We ran r²SCAN on the (011) surface of Ti3TcO8 (space group C222) and found that its γ_surf is 1.1 J/m2.
We ran GGA-PBEsol on the (11-1) surface of MoCo (space group P21/m) and found that its γ_surf is 3.0 J/m2.
We ran r²SCAN on TiRh4Al3 (space group P4/mmm) and found that its modulus of elasticity in shear is 73 GPa and its E-modulus is 197 GPa.
We ran r²SCAN on LiPt2H6 (space group Fm-3m) and found that its formation energy from the elements is -0.2 eV/atom.
When Li3WO4(OH) (space group P-1) is calculated with r²SCAN, the net magnetization is 0.0 μB per atom.
We ran r²SCAN+U on CsCr3O8 (space group P-3) (remark: the magnetic order is undecided) and found that its net magnetization is 0.2 μB per atom.
When nickel dioxide (NiO2) (space group P42/mnm) (no spin) is calculated with r²SCAN, the formation energy from the elements is -0.8 eV/atom.
We ran r²SCAN on Gd3Y13O23 (space group P1) and found that its magnitude of the spin-spiral wave vector q is 0 ° per nm and its deviation from collinearity of the nearest mutually rotated spins in the spin spiral is 0.00 degrees.
When Zr2AlSb2 (space group P-4c2) is calculated with r²SCAN+rVV10, the net magnetization is 0.0 μB per atom.
When CuScO(AsO4) (space group Pnma) is calculated with r²SCAN+U, the mass density is 4.41 g/cm³.
When Hg2InSbTe2 (space group P3m1) is calculated with r²SCAN+rVV10, the atomic volume is 35 Å³ per atom.
We ran r²SCAN on Mn4CoNi3As4 (space group P-43m) and found that its atomic volume is 15 Å³ per atom.